Relaxed structures from a DFT study of an As vacancy near the interface of pseudomorphic In0.5Al0.5As on In0.5Ga0.5As(001)

They can include metastable forms and reference structures, such as a clean host or a free molecule. Learned potentials proposed many of the starting structures, and made any amorphous part.

A periodic cell (Al24As95Ga24In48, charge -1), relaxed in r2SCAN:
191
Lattice="11.8138 0 0 0 11.8138 0 0 0 35.1779" pbc="T T T"
As 4.287 1.5 0.718
As 10.197 1.496 0.713
As 1.584 4.473 0.714
As 7.489 4.474 0.717
As 4.29 7.404 0.714
As 10.193 7.404 0.716
As 1.578 10.393 0.718
As 7.491 10.377 0.714
In 5.888 0.032 2.199
In 11.791 0.044 2.218
Ga 2.935 2.993 2.193
Ga 8.846 2.988 2.184
In 5.89 5.944 2.208
In 11.799 5.944 2.2
Ga 2.938 8.907 2.177
Ga 8.842 8.896 2.192
As 7.481 1.523 3.649
As 1.569 7.454 3.641
As 1.572 1.537 3.672
As 4.284 4.474 3.666
As 10.201 4.462 3.654
As 7.475 7.437 3.667
As 4.295 10.368 3.658
As 10.189 10.371 3.666
Ga 2.93 0.039 5.127
Ga 8.818 0.04 5.137
In 5.885 2.989 5.132
Ga 2.925 5.988 5.117
Ga 8.847 5.952 5.12
In 11.8 8.917 5.149
In 11.8 3.023 5.165
In 5.887 8.913 5.167
As 4.288 1.514 6.587
As 10.205 1.501 6.581
As 7.474 4.486 6.577
As 1.557 4.567 6.6
As 4.268 7.449 6.62
As 10.199 7.431 6.592
As 1.58 10.39 6.611
As 7.455 10.405 6.64
Ga 2.919 3.04 7.999
Ga 8.837 2.988 8.021
In 5.8 0.021 8.144
In 11.796 0.049 8.097
In 5.883 5.965 8.059
In 11.806 6.047 8.144
Ga 2.925 8.931 8.137
Ga 8.861 8.917 8.073
As 7.49 1.51 9.49
As 1.587 1.599 9.46
As 4.293 4.47 9.5
As 10.177 4.488 9.479
As 7.464 7.449 9.521
As 10.271 10.316 9.565
As 1.531 7.55 9.681
As 4.147 10.45 9.674
Ga 8.892 0.036 10.929
In 11.756 2.995 10.928
In 5.918 2.998 10.958
Ga 2.893 5.911 10.963
Ga 8.83 5.937 10.963
In 5.876 8.965 10.974
Ga 2.674 0.161 11.218
In 0.058 9.09 11.377
As 10.35 1.365 12.415
As 4.365 1.536 12.423
As 1.599 4.395 12.431
As 7.564 4.389 12.422
As 4.352 7.341 12.405
As 10.194 7.358 12.427
As 7.555 10.343 12.421
In 0.584 11.443 13.054
In 5.94 0.005 13.832
In 11.788 5.856 13.85
Ga 2.976 2.906 13.913
Ga 8.942 2.852 13.866
In 5.969 5.845 13.905
Ga 8.939 8.877 13.924
Ga 3.19 8.5 14.18
As 1.556 1.26 15.134
As 10.429 10.453 15.122
As 7.537 1.432 15.345
As 10.244 4.359 15.348
As 7.537 7.37 15.346
As 4.34 10.309 15.323
As 4.331 4.398 15.363
As 1.539 7.277 15.435
In 0.033 2.775 16.691
Ga 8.972 11.727 16.696
In 5.938 2.907 16.806
Ga 8.882 5.864 16.791
In 5.936 8.804 16.829
In 11.755 8.92 16.758
Ga 2.916 11.784 16.751
Ga 2.969 5.813 16.856
As 4.316 1.412 18.239
As 1.58 4.302 18.233
As 10.242 7.35 18.248
As 7.556 10.316 18.232
As 10.231 1.412 18.251
As 7.522 4.401 18.274
As 4.314 7.337 18.287
As 1.607 10.3 18.261
Al 2.97 2.888 19.712
Al 8.887 2.91 19.704
In 0.017 5.842 19.694
In 5.925 5.867 19.749
Al 2.957 8.829 19.724
Al 8.873 8.817 19.705
In 0.015 11.776 19.733
In 5.934 11.768 19.707
As 1.613 1.445 21.207
As 7.52 1.452 21.185
As 4.307 4.378 21.192
As 10.223 4.39 21.191
As 1.603 7.341 21.181
As 7.521 7.365 21.203
As 4.321 10.3 21.192
As 10.219 10.291 21.194
Al 2.96 5.873 22.647
Al 8.869 11.784 22.646
In 0.011 2.927 22.671
In 5.919 2.919 22.667
Al 8.873 5.878 22.651
In 0.007 8.818 22.663
In 5.916 8.835 22.675
Al 2.968 11.781 22.656
As 4.31 1.445 24.138
As 10.214 1.445 24.131
As 1.607 4.419 24.137
As 7.513 4.417 24.131
As 4.306 7.349 24.131
As 10.214 7.35 24.138
As 1.605 10.316 24.128
As 7.514 10.328 24.136
Al 2.959 2.937 25.593
Al 8.865 2.936 25.59
In 0.006 5.889 25.618
In 5.912 5.888 25.612
Al 2.957 8.841 25.59
Al 8.865 8.845 25.592
In 0.006 11.793 25.608
In 5.913 11.797 25.618
As 1.6 1.477 27.071
As 7.51 1.48 27.075
As 4.303 4.411 27.075
As 10.209 4.409 27.074
As 1.602 7.386 27.076
As 7.507 7.386 27.073
As 4.301 10.315 27.073
As 10.21 10.318 27.074
Al 2.953 5.904 28.534
Al 8.86 5.903 28.532
Al 2.953 11.81 28.531
Al 8.861 11.811 28.533
In 0 2.948 28.557
In 5.908 2.95 28.558
In 0 8.857 28.558
In 5.906 8.856 28.558
As 4.297 1.469 30.013
As 10.204 1.47 30.015
As 1.595 4.447 30.013
As 7.504 4.447 30.014
As 4.296 7.377 30.016
As 10.204 7.376 30.013
As 1.597 10.354 30.014
As 7.503 10.354 30.013
In 5.901 0.009 31.501
In 11.809 0.009 31.501
Al 2.948 2.965 31.472
Al 8.854 2.964 31.476
In 5.902 5.916 31.5
In 11.808 5.917 31.502
Al 2.947 8.872 31.477
Al 8.855 8.87 31.474
As 1.59 1.509 32.951
As 7.496 1.506 32.955
As 4.292 4.437 32.954
As 10.199 4.437 32.955
As 1.589 7.415 32.957
As 7.498 7.413 32.952
As 4.291 10.346 32.957
As 10.199 10.343 32.954
Al 2.94 0.029 34.417
Al 8.849 0.022 34.417
In 5.896 2.977 34.446
In 11.804 2.977 34.443
Al 2.944 5.931 34.417
Al 8.848 5.931 34.417
In 5.897 8.882 34.442
In 11.803 8.888 34.449

A periodic cell (Al24As95Ga24In48, charge -1), relaxed in r2SCAN:
191
Lattice="11.8138 0 0 0 11.8138 0 0 0 35.1779" pbc="T T T"
As 4.281 1.496 0.708
As 10.191 1.493 0.709
As 1.578 4.468 0.705
As 7.482 4.47 0.706
As 4.281 7.402 0.71
As 10.188 7.402 0.708
As 1.569 10.382 0.706
As 7.484 10.373 0.705
In 5.883 0.031 2.186
In 11.791 0.038 2.202
Ga 2.93 2.989 2.178
Ga 8.838 2.989 2.172
In 5.885 5.94 2.193
In 11.791 5.938 2.187
Ga 2.921 8.899 2.169
Ga 8.832 8.893 2.178
As 7.47 1.527 3.636
As 10.189 4.467 3.643
As 1.561 7.436 3.641
As 4.271 10.377 3.636
As 10.187 10.367 3.649
As 1.56 1.542 3.658
As 4.281 4.466 3.651
As 7.468 7.434 3.653
Ga 2.921 0.053 5.109
Ga 8.827 0.052 5.104
In 5.884 3 5.128
In 11.787 3.026 5.149
Ga 2.922 5.965 5.109
Ga 8.835 5.953 5.115
In 5.853 8.905 5.121
In 11.771 8.891 5.138
As 4.273 1.533 6.584
As 10.187 1.524 6.571
As 7.471 4.49 6.581
As 1.533 4.562 6.602
As 4.274 7.423 6.596
As 10.178 7.415 6.604
As 1.562 10.389 6.568
As 7.449 10.394 6.556
In 11.749 0.009 8.043
Ga 8.838 3.013 8.046
Ga 2.922 3.078 8.007
Ga 8.8 8.913 8.041
In 5.897 0.07 8.052
In 5.882 5.958 8.077
Ga 2.87 8.884 8.052
In 11.79 6.038 8.174
As 1.505 1.611 9.433
As 7.476 1.55 9.514
As 4.253 4.516 9.534
As 10.205 4.451 9.534
As 7.458 7.442 9.537
As 4.301 10.334 9.501
As 10.141 10.372 9.486
As 1.504 7.59 9.659
Ga 3.19 0.355 10.62
Ga 8.895 0.099 10.983
In 5.898 3.045 10.971
Ga 2.902 6.025 11.02
Ga 8.861 5.958 10.988
In 11.71 2.939 11.094
In 5.868 8.875 11.083
In 0.042 9.311 11.205
As 4.34 1.468 12.438
As 1.585 4.443 12.43
As 10.292 7.434 12.378
As 7.558 10.341 12.425
As 7.493 4.477 12.455
As 4.161 7.526 12.549
As 10.369 1.271 12.573
In 0.682 10.869 13.593
Ga 8.925 2.88 13.807
Ga 2.898 2.908 13.89
In 0 5.93 13.908
In 5.833 5.956 13.897
Ga 8.92 8.818 13.893
In 5.942 11.744 13.909
Ga 2.726 9.062 14.118
As 1.558 1.231 15.14
As 10.379 10.293 15.239
As 7.544 1.454 15.321
As 4.324 4.353 15.337
As 10.24 4.368 15.316
As 7.531 7.342 15.346
As 4.411 10.297 15.45
As 1.616 7.288 15.464
In 0.042 2.793 16.668
Ga 8.972 11.769 16.707
Ga 2.992 0 16.771
In 5.941 2.897 16.806
Ga 2.967 5.784 16.843
Ga 8.884 5.835 16.786
In 5.992 8.799 16.872
In 11.795 8.787 16.851
As 10.261 1.421 18.248
As 1.594 4.279 18.247
As 4.338 1.433 18.285
As 7.523 4.387 18.28
As 4.333 7.311 18.278
As 10.216 7.295 18.305
As 1.631 10.303 18.253
As 7.616 10.313 18.258
Al 2.974 2.886 19.744
Al 8.893 2.899 19.707
In 0.031 5.806 19.714
Al 2.974 8.816 19.707
Al 8.899 8.813 19.744
In 0.036 11.758 19.727
In 5.959 11.755 19.709
In 5.929 5.861 19.757
As 1.618 1.429 21.221
As 7.535 1.44 21.196
As 4.318 4.376 21.213
As 10.229 4.366 21.208
As 1.618 7.33 21.178
As 7.527 7.355 21.218
As 4.337 10.285 21.187
As 10.246 10.289 21.215
In 0.018 2.907 22.684
In 5.929 2.908 22.672
Al 2.968 5.87 22.656
Al 8.881 5.866 22.658
In 0.03 8.805 22.668
In 5.92 8.824 22.681
Al 2.982 11.765 22.655
Al 8.882 11.775 22.658
As 4.318 1.433 24.14
As 10.22 1.434 24.148
As 1.613 4.41 24.142
As 7.521 4.406 24.139
As 4.311 7.344 24.143
As 10.225 7.342 24.141
As 1.622 10.304 24.137
As 7.521 10.318 24.141
Al 2.965 2.927 25.592
Al 8.87 2.928 25.598
In 0.011 5.879 25.618
In 5.917 5.878 25.613
Al 2.965 8.832 25.6
Al 8.873 8.835 25.593
In 0.017 11.778 25.61
In 5.92 11.787 25.618
As 1.606 1.468 27.073
As 7.512 1.471 27.08
As 4.306 4.403 27.077
As 10.213 4.403 27.079
As 1.605 7.376 27.081
As 7.512 7.376 27.074
As 4.307 10.31 27.08
As 10.215 10.309 27.077
Al 2.956 5.895 28.533
Al 8.862 5.896 28.532
Al 2.956 11.803 28.532
Al 8.864 11.802 28.532
In 0.004 2.938 28.553
In 5.909 2.941 28.556
In 0.002 8.847 28.557
In 5.91 8.846 28.555
As 4.297 1.464 30.015
As 10.204 1.464 30.014
As 1.596 4.438 30.013
As 7.504 4.439 30.014
As 4.297 7.371 30.015
As 10.203 7.37 30.015
As 1.597 10.346 30.013
As 7.504 10.345 30.012
In 5.901 0.002 31.494
In 11.808 0.002 31.493
Al 2.947 2.958 31.471
Al 8.854 2.957 31.471
In 5.901 5.909 31.494
In 11.808 5.908 31.495
Al 2.946 8.864 31.472
Al 8.853 8.864 31.471
As 1.587 1.5 32.949
As 7.493 7.407 32.95
As 10.194 10.341 32.949
As 7.494 1.5 32.95
As 4.289 4.434 32.951
As 10.196 4.432 32.952
As 1.586 7.409 32.951
As 4.288 10.34 32.952
Al 2.937 0.021 34.41
Al 8.845 0.018 34.41
In 5.891 2.971 34.434
In 11.799 2.969 34.434
Al 2.938 5.927 34.41
Al 8.845 5.926 34.41
In 5.891 8.876 34.434
In 11.795 8.88 34.434

A periodic cell (Al24As95Ga24In48, net moment 1 μB), relaxed in r2SCAN:
191
Lattice="11.8138 0 0 0 11.8138 0 0 0 35.1779" pbc="T T T"
As 4.287 1.493 0.719
As 10.198 1.492 0.716
As 1.585 4.463 0.716
As 7.49 4.466 0.72
As 4.293 7.398 0.717
As 10.195 7.398 0.717
As 1.584 10.382 0.723
As 7.492 10.368 0.715
In 5.892 0.026 2.191
In 11.8 0.043 2.208
Ga 2.937 2.985 2.188
Ga 8.849 2.983 2.182
In 5.894 5.939 2.203
In 11.801 5.937 2.192
Ga 2.944 8.896 2.179
Ga 8.845 8.889 2.186
As 7.484 1.514 3.647
As 1.576 7.436 3.643
As 1.572 1.537 3.676
As 4.289 4.464 3.661
As 10.204 4.461 3.655
As 7.482 7.429 3.667
As 4.301 10.364 3.661
As 10.202 10.365 3.656
Ga 2.934 0.037 5.116
Ga 8.839 0.036 5.114
In 5.892 2.987 5.122
Ga 8.852 5.947 5.119
Ga 2.932 5.967 5.111
In 11.804 8.904 5.133
In 11.805 3.03 5.164
In 5.896 8.906 5.157
As 4.29 1.516 6.582
As 10.203 1.51 6.575
As 7.481 4.478 6.579
As 1.56 4.564 6.622
As 4.282 7.425 6.606
As 10.212 7.423 6.597
As 1.584 10.38 6.596
As 7.495 10.388 6.617
Ga 2.931 3.034 8.008
Ga 8.846 2.995 8.027
In 5.862 0.037 8.075
In 11.788 0.038 8.056
In 5.891 5.951 8.057
Ga 2.93 8.903 8.088
Ga 8.875 8.901 8.073
In 11.812 6.056 8.163
As 7.482 1.523 9.494
As 1.572 1.566 9.454
As 4.284 4.478 9.512
As 10.203 4.473 9.501
As 7.486 7.426 9.519
As 10.261 10.347 9.559
As 4.254 10.386 9.562
As 1.543 7.587 9.696
Ga 8.866 0.043 10.927
Ga 2.817 0.069 10.993
In 5.889 2.987 10.965
In 11.774 2.972 10.954
Ga 2.89 5.927 10.973
Ga 8.866 5.948 10.969
In 5.908 8.93 10.977
In 0.107 9.221 11.344
As 10.283 1.402 12.426
As 4.314 1.472 12.408
As 1.59 4.405 12.434
As 7.544 4.407 12.415
As 4.344 7.352 12.416
As 10.253 7.419 12.409
As 7.548 10.341 12.428
In 0.205 11.4 13.41
In 5.92 11.798 13.842
Ga 2.941 2.885 13.884
Ga 8.895 2.885 13.876
In 5.936 5.83 13.913
In 11.775 5.867 13.855
Ga 8.888 8.824 13.908
Ga 3.201 8.502 14.203
As 1.538 1.256 15.151
As 7.504 1.44 15.343
As 10.226 4.368 15.346
As 4.336 10.305 15.348
As 10.305 10.341 15.253
As 4.302 4.362 15.352
As 1.54 7.271 15.436
As 7.509 7.344 15.355
In 0.009 2.784 16.7
In 5.91 2.901 16.825
Ga 8.865 5.851 16.807
In 11.773 8.863 16.827
Ga 2.902 11.766 16.771
Ga 8.907 11.764 16.75
Ga 2.958 5.792 16.859
In 5.926 8.793 16.85
As 4.292 1.403 18.249
As 1.563 4.295 18.24
As 10.221 1.414 18.264
As 7.502 4.392 18.283
As 4.302 7.316 18.29
As 10.218 7.325 18.276
As 1.595 10.298 18.284
As 7.532 10.31 18.256
Al 2.949 2.88 19.726
Al 8.865 2.905 19.722
In 0.002 5.824 19.723
Al 2.949 8.811 19.737
Al 8.86 8.812 19.728
In 5.907 11.762 19.733
In 5.91 5.857 19.77
In 11.81 11.77 19.759
As 1.597 1.44 21.219
As 7.502 1.444 21.195
As 4.292 4.365 21.201
As 10.207 4.373 21.207
As 1.59 7.331 21.19
As 7.506 7.359 21.214
As 4.305 10.283 21.204
As 10.205 10.282 21.209
In 5.904 2.911 22.686
In 11.811 2.917 22.695
Al 2.948 5.863 22.66
Al 8.859 5.87 22.665
In 5.903 8.825 22.696
In 11.81 8.809 22.681
Al 2.953 11.771 22.668
Al 8.853 11.777 22.661
As 4.297 1.433 24.146
As 10.2 1.433 24.143
As 1.595 4.412 24.147
As 7.501 4.41 24.14
As 4.293 7.337 24.141
As 10.203 7.339 24.147
As 1.594 10.308 24.138
As 7.502 10.321 24.147
Al 2.949 2.928 25.603
Al 8.854 2.929 25.601
In 5.901 5.88 25.626
In 11.809 5.882 25.631
Al 2.947 8.832 25.601
Al 8.855 8.836 25.603
In 5.902 11.789 25.632
In 11.809 11.784 25.622
As 1.591 1.468 27.079
As 7.5 1.472 27.083
As 4.294 4.4 27.083
As 10.199 4.4 27.082
As 1.593 7.378 27.084
As 7.499 7.378 27.081
As 4.293 10.306 27.081
As 10.201 10.307 27.082
Al 2.946 5.896 28.541
Al 8.852 5.896 28.54
Al 2.945 11.802 28.539
Al 8.854 11.803 28.54
In 5.9 2.942 28.567
In 11.807 2.941 28.566
In 5.9 8.848 28.567
In 11.807 8.849 28.567
As 4.29 1.461 30.019
As 10.198 1.462 30.021
As 1.59 4.439 30.02
As 7.498 4.438 30.02
As 4.29 7.368 30.022
As 10.198 7.368 30.02
As 1.591 10.345 30.02
As 7.498 10.345 30.02
In 5.898 0.003 31.504
In 11.805 0.003 31.503
Al 2.944 2.957 31.478
Al 8.85 2.956 31.48
In 5.898 5.909 31.503
In 11.805 5.911 31.505
Al 2.944 8.864 31.481
Al 8.852 8.863 31.479
As 1.588 1.498 32.956
As 7.494 1.498 32.96
As 4.29 4.43 32.959
As 10.196 4.43 32.959
As 1.587 7.407 32.963
As 7.496 7.404 32.957
As 4.289 10.338 32.96
As 10.198 10.337 32.959
Al 2.941 0.02 34.418
Al 8.849 0.016 34.418
In 5.896 2.971 34.444
In 11.803 2.97 34.44
Al 2.943 5.924 34.419
Al 8.848 5.924 34.418
In 5.897 8.876 34.439
In 11.804 8.882 34.448

A periodic cell (Al24As95Ga24In48, charge +1), relaxed in r2SCAN:
191
Lattice="11.8138 0 0 0 11.8138 0 0 0 35.1779" pbc="T T T"
As 4.303 1.499 0.711
As 10.213 1.498 0.708
As 1.598 4.465 0.705
As 7.505 4.467 0.713
As 4.307 7.404 0.708
As 10.209 7.404 0.711
As 1.597 10.382 0.716
As 7.505 10.37 0.705
In 0.002 0.047 2.189
In 5.91 0.032 2.172
Ga 2.953 2.992 2.17
Ga 8.866 2.989 2.168
In 0.002 5.938 2.174
In 5.911 5.946 2.183
Ga 2.958 8.898 2.165
Ga 8.858 8.894 2.17
As 7.503 1.517 3.638
As 4.307 4.471 3.648
As 10.221 4.467 3.648
As 1.592 7.432 3.633
As 4.317 10.372 3.646
As 10.216 10.372 3.644
As 1.587 1.543 3.661
As 7.499 7.431 3.657
Ga 2.954 0.048 5.087
Ga 8.864 0.047 5.096
In 0.008 3.032 5.143
In 5.917 3.002 5.098
Ga 2.953 5.97 5.093
Ga 8.87 5.953 5.105
In 5.907 8.909 5.13
In 11.811 8.898 5.106
As 4.309 1.529 6.56
As 10.224 1.519 6.573
As 7.503 4.484 6.571
As 1.571 4.572 6.609
As 4.298 7.433 6.596
As 10.227 7.427 6.593
As 1.597 10.384 6.562
As 7.525 10.38 6.591
In 5.923 0.062 8.012
Ga 8.869 3.009 8.018
Ga 2.966 3.066 7.97
In 5.913 5.96 8.038
Ga 2.903 8.893 8.043
In 11.786 11.812 8.023
Ga 8.893 8.902 8.067
In 0.014 6.063 8.157
As 1.553 1.594 9.408
As 7.501 1.536 9.485
As 4.299 4.495 9.501
As 10.232 4.472 9.504
As 7.502 7.429 9.513
As 4.328 10.344 9.498
As 10.271 10.347 9.565
As 1.547 7.607 9.694
Ga 3.229 0.363 10.618
Ga 8.88 0.056 10.916
In 5.932 3.032 10.945
In 11.785 2.984 10.996
Ga 2.906 5.95 10.957
Ga 8.896 5.965 10.959
In 5.952 8.916 11.012
In 0.13 9.257 11.361
As 10.274 1.411 12.435
As 4.357 1.494 12.428
As 1.603 4.436 12.428
As 7.561 4.437 12.423
As 4.345 7.364 12.417
As 10.279 7.438 12.412
As 7.581 10.349 12.429
In 0.117 11.407 13.513
Ga 2.909 2.906 13.884
Ga 8.892 2.899 13.885
In 5.929 5.838 13.919
In 11.779 5.876 13.87
Ga 8.887 8.807 13.917
In 5.948 11.764 13.863
Ga 3.196 8.513 14.205
As 1.537 1.262 15.155
As 7.5 1.452 15.343
As 4.303 4.355 15.346
As 10.227 4.374 15.349
As 10.271 10.311 15.299
As 1.545 7.277 15.441
As 7.503 7.343 15.361
As 4.332 10.309 15.352
In 0.011 2.796 16.715
In 5.907 2.905 16.84
Ga 8.864 5.853 16.817
Ga 2.906 11.775 16.783
Ga 8.89 11.777 16.771
Ga 2.962 5.792 16.862
In 5.927 8.797 16.862
In 11.784 8.853 16.858
As 1.567 4.302 18.243
As 4.294 1.405 18.255
As 10.225 1.416 18.265
As 7.502 4.395 18.285
As 4.306 7.313 18.288
As 10.217 7.32 18.286
As 1.601 10.306 18.289
As 7.527 10.316 18.263
Al 2.951 2.885 19.733
Al 8.868 2.908 19.727
In 0.006 5.825 19.738
Al 2.955 8.812 19.74
Al 8.862 8.815 19.736
In 5.907 11.766 19.749
In 5.914 5.86 19.781
In -0.001 11.773 19.771
As 1.599 1.445 21.221
As 7.506 1.449 21.197
As 4.296 4.367 21.203
As 10.21 4.372 21.209
As 1.596 7.336 21.191
As 7.509 7.364 21.216
As 4.308 10.281 21.206
As 10.208 10.283 21.21
In 0.001 2.919 22.704
In 5.909 2.915 22.694
Al 2.953 5.866 22.663
Al 8.864 5.873 22.667
In 0.002 8.813 22.687
In 5.908 8.828 22.705
Al 2.957 11.774 22.67
Al 8.858 11.78 22.665
As 4.302 1.433 24.144
As 10.205 1.433 24.144
As 1.601 4.416 24.147
As 7.507 4.414 24.14
As 4.298 7.338 24.141
As 10.209 7.341 24.145
As 1.6 10.312 24.138
As 7.508 10.325 24.147
Al 2.955 2.931 25.602
Al 8.86 2.932 25.601
In 0.002 5.885 25.633
In 5.908 5.884 25.629
Al 2.954 8.835 25.601
Al 8.862 8.839 25.602
In 0.002 11.787 25.625
In 5.909 11.793 25.634
As 1.599 1.472 27.076
As 7.508 1.476 27.081
As 4.301 4.402 27.08
As 10.207 4.402 27.08
As 1.601 7.381 27.082
As 7.507 7.381 27.078
As 4.3 10.308 27.079
As 10.209 10.31 27.08
Al 2.955 5.899 28.538
Al 8.861 5.899 28.536
Al 2.954 11.805 28.535
Al 8.862 11.806 28.537
In 0.002 2.944 28.562
In 5.909 2.946 28.564
In 0.002 8.853 28.564
In 5.908 8.852 28.563
As 4.3 1.464 30.015
As 10.207 1.465 30.017
As 1.6 4.44 30.016
As 7.508 4.441 30.016
As 4.3 7.372 30.017
As 10.207 7.371 30.016
As 1.601 10.348 30.016
As 7.508 10.348 30.016
In 0.002 0.006 31.494
In 5.908 0.007 31.494
Al 2.955 2.96 31.472
Al 8.861 2.96 31.473
In 0.002 5.915 31.496
In 5.909 5.913 31.494
Al 2.954 8.867 31.474
Al 8.862 8.867 31.473
As 1.6 1.499 32.951
As 7.506 1.5 32.954
As 4.302 4.435 32.952
As 10.208 4.435 32.953
As 1.599 7.409 32.956
As 7.508 7.405 32.951
As 4.301 10.343 32.954
As 10.21 10.342 32.953
Al 2.955 0.023 34.41
Al 8.863 0.021 34.408
In 0.003 2.974 34.424
In 5.909 2.976 34.429
Al 2.956 5.928 34.408
Al 8.861 5.928 34.409
In 0.002 8.885 34.433
In 5.909 8.88 34.424

A periodic cell (Al24As95Ga24In48, charge +3), relaxed in r2SCAN:
191
Lattice="11.8138 0 0 0 11.8138 0 0 0 35.1779" pbc="T T T"
As 4.293 1.516 0.708
As 10.204 1.515 0.703
As 1.588 4.471 0.705
As 7.494 4.473 0.713
As 4.298 7.421 0.704
As 10.2 7.421 0.707
As 1.587 10.388 0.715
As 7.494 10.376 0.705
In 5.905 0.043 2.174
In 11.812 0.058 2.19
Ga 2.946 3 2.181
Ga 8.86 2.996 2.179
In 5.906 5.957 2.185
In 11.811 5.95 2.175
Ga 2.951 8.906 2.174
Ga 8.85 8.901 2.181
As 7.49 1.528 3.637
As 4.294 4.492 3.644
As 10.209 4.487 3.643
As 1.58 7.445 3.632
As 4.304 10.391 3.641
As 10.205 10.392 3.637
As 1.575 1.555 3.661
As 7.486 7.443 3.657
Ga 2.944 0.059 5.099
Ga 8.854 0.058 5.107
In 0 3.048 5.148
In 5.909 3.017 5.102
Ga 2.943 5.983 5.106
Ga 8.861 5.965 5.117
In 5.899 8.924 5.134
In 11.803 8.914 5.11
As 4.298 1.547 6.555
As 10.212 1.538 6.568
As 7.489 4.498 6.57
As 1.557 4.588 6.611
As 10.216 7.447 6.588
As 4.284 7.455 6.594
As 1.584 10.398 6.563
As 7.512 10.392 6.59
In 11.773 0.016 8.027
In 5.915 0.077 8.017
Ga 8.858 3.021 8.027
Ga 2.956 3.079 7.979
In 5.904 5.977 8.042
Ga 2.89 8.906 8.056
Ga 8.883 8.915 8.079
In 0.006 6.082 8.165
As 1.541 1.608 9.406
As 7.492 1.548 9.485
As 4.291 4.511 9.496
As 10.222 4.489 9.499
As 7.492 7.441 9.514
As 4.319 10.361 9.495
As 10.261 10.361 9.561
As 1.534 7.622 9.699
Ga 3.225 0.384 10.618
Ga 8.87 0.066 10.925
In 5.926 3.048 10.949
In 11.774 2.998 10.998
Ga 2.897 5.959 10.964
Ga 8.888 5.974 10.967
In 5.941 8.928 11.016
In 0.12 9.278 11.37
As 10.267 1.424 12.433
As 4.354 1.509 12.427
As 1.595 4.443 12.427
As 7.558 4.444 12.426
As 4.343 7.368 12.416
As 10.274 7.45 12.406
As 7.574 10.355 12.429
In 0.108 11.419 13.513
Ga 2.902 2.913 13.893
Ga 8.888 2.905 13.886
In 5.925 5.843 13.92
In 11.771 5.885 13.874
Ga 8.881 8.81 13.926
In 5.943 11.775 13.868
Ga 3.201 8.51 14.214
As 1.534 1.262 15.152
As 7.5 1.455 15.343
As 4.301 4.359 15.345
As 10.225 4.379 15.346
As 10.27 10.315 15.297
As 1.542 7.276 15.442
As 7.501 7.343 15.363
As 4.331 10.315 15.351
In 0.01 2.798 16.713
In 5.906 2.907 16.84
Ga 8.863 5.854 16.821
Ga 2.903 11.776 16.786
Ga 8.89 11.776 16.774
Ga 2.958 5.792 16.867
In 5.924 8.801 16.863
In 11.783 8.856 16.858
As 1.566 4.297 18.242
As 4.293 1.405 18.252
As 10.227 1.416 18.262
As 7.503 4.392 18.285
As 4.307 7.313 18.286
As 10.219 7.321 18.282
As 1.601 10.304 18.288
As 7.529 10.313 18.263
Al 2.951 2.88 19.737
Al 8.869 2.904 19.729
In 0.007 5.823 19.736
Al 2.955 8.807 19.742
Al 8.864 8.811 19.739
In 5.906 11.763 19.747
In 5.913 5.858 19.778
In 0 11.771 19.769
As 1.6 1.437 21.221
As 7.507 1.441 21.196
As 4.298 4.364 21.2
As 10.213 4.37 21.206
As 1.597 7.328 21.189
As 7.511 7.355 21.215
As 4.309 10.279 21.204
As 10.211 10.281 21.208
In 0.004 2.914 22.701
In 5.911 2.909 22.689
Al 2.956 5.859 22.665
Al 8.867 5.865 22.67
In 0.005 8.806 22.684
In 5.912 8.822 22.701
Al 2.959 11.765 22.674
Al 8.86 11.773 22.668
As 4.305 1.431 24.142
As 10.207 1.432 24.142
As 1.603 4.406 24.146
As 7.508 4.404 24.139
As 4.3 7.336 24.138
As 10.211 7.338 24.143
As 1.6 10.301 24.138
As 7.51 10.315 24.147
Al 2.958 2.922 25.606
Al 8.863 2.924 25.605
In 0.006 5.879 25.629
In 5.912 5.877 25.623
Al 2.957 8.826 25.606
Al 8.865 8.831 25.607
In 0.005 11.78 25.621
In 5.912 11.786 25.63
As 1.598 1.462 27.076
As 7.507 1.466 27.081
As 4.301 4.403 27.077
As 10.207 4.402 27.077
As 1.6 7.371 27.083
As 7.506 7.372 27.078
As 4.3 10.308 27.076
As 10.209 10.31 27.079
Al 2.957 5.892 28.543
Al 8.863 5.893 28.541
Al 2.956 11.798 28.54
Al 8.864 11.8 28.542
In 0.005 2.94 28.558
In 5.912 2.942 28.559
In 0.005 8.848 28.56
In 5.912 8.847 28.559
As 4.298 1.469 30.012
As 10.205 1.47 30.014
As 1.596 4.435 30.017
As 7.504 4.435 30.016
As 4.298 7.376 30.015
As 10.205 7.376 30.014
As 1.597 10.342 30.016
As 7.504 10.342 30.016
In 0.004 0.006 31.49
In 5.91 0.007 31.491
Al 2.955 2.958 31.479
Al 8.861 2.958 31.48
In 0.004 5.915 31.493
In 5.911 5.912 31.491
Al 2.954 8.865 31.48
Al 8.862 8.864 31.479
As 4.297 4.445 32.949
As 10.203 4.446 32.95
As 4.296 10.353 32.95
As 10.204 10.352 32.949
As 1.593 1.499 32.951
As 7.498 1.5 32.954
As 1.592 7.409 32.956
As 7.5 7.405 32.951
Al 2.951 0.027 34.417
Al 8.859 0.023 34.416
In 0.002 2.979 34.423
In 5.908 2.982 34.429
Al 2.953 5.931 34.416
Al 8.858 5.931 34.417
In 0.001 8.891 34.431
In 5.908 8.886 34.422
